Calculated properties

[GGA-PBEsol] Mn-segregated Ir(111)/Ti(0001) coincidence interface, one impurity atom per 1.02 nm², near-coincidence match of 16:13 surface cells, in-plane rotation 13.9°, misfit accommodated by straining the titanium 2.7% and 2.7% (remark: not checked against measurements; an idealized interface, with no sites tried inside the Ti; the interface's composition is only metastable; a lower structure may exist): solute segregation energy to the lowest-energy site from a substitutional site in bulk Ir (negative if bound) = 0.02 eV
[HSE] Si-site P near the boundary between SiO₂ and polar-face 4H-SiC, interface 1 (SiO₂ on the silicon face, (0001), of 4H-SiC), 5.8 Å into the 4H-SiC (remark: one site in one model; shallow levels aren't counted): charge state of lowest formation energy for EF from Ev to Ec of 4H-SiC = 1 e
[HISS + one-dimensional multiphonon theory with HSE06 coupling] diamond cubic Si (Fd3̄m), pair made of Au at a substitutional site and B at a substitutional site, total spin moment of 1 μB in the +1 charge state and 2 μB in the 0 charge state (remark: the spin is unsure; from an extrapolated curve; such values missed their lab check badly, and real capture can be far faster): hole trapping cross-section at 300 K, direct multiphonon mechanism, trap charge 0 before capture = 1.1e-15 cm²
[HSE06 on r2SCAN geometries] F-43m BAs host with selenium incorporated at 1.56% of the arsenic lattice positions (5.7×10²⁰ cm⁻³), neutral dopants in a periodic supercell, undoped r2SCAN lattice parameters, without SOC (remark: this method missed its lab check): computed change in the gap between the host-like VBM and CBM on doping = -0.039 eV
[HSE] zinc-blende GaP (F4̄3m), pair made of a vacancy on the P sublattice and the H interstitial, spin-1/2 center with charge -1, near-Cs symmetry: total net spin on gallium atoms = 0.57 electrons, total net spin on hydrogen atoms = 0.09 electrons, total net spin on phosphorus atoms = 0.34 electrons
[r2SCAN+rVV10] NH₂/NH-terminated β-Si₃N₄(101̄0) (4.5/4.5 per nm²) after swapping 3.0 NH₂ per nm² for Br, reaction NH2(surface) + 1/2 Br2(g) → Br(surface) + 1/2 N2(g) + H2(g), lateral cell area of 1.32 nm² (remark: not checked against measurements): mean ΔE_rxn from zero up to this coverage = 0.41 eV
[binary-encounter-Bethe (BEB) theory on Hartree-Fock orbitals with an ωB97M-V threshold] gaseous Cr(CO)4(PH3), name: tetracarbonyl(phosphine)chromium (remark: not checked against measurements; its ionization threshold is unsure): 8 eV total electron ionisation (EI) cross-section = 0.0661 Å², 10 eV total electron ionisation (EI) cross-section = 0.519 Å², 12 eV total electron ionisation (EI) cross-section = 1.09 Å², 15 eV total electron ionisation (EI) cross-section = 2.06 Å², 20 eV total electron ionisation (EI) cross-section = 4.93 Å², 30 eV total electron ionisation (EI) cross-section = 10.7 Å²
[r2SCAN+rVV10] one Ne atom on free-standing monolayer h-BN with a four-atom hole (one N and its three neighbours) whose 6 rim atoms each carry one H, at the saddle point for passage through the sheet: pore dilation, mean in-plane movement of the nearest H atoms away from the guest = 0.07 angstrom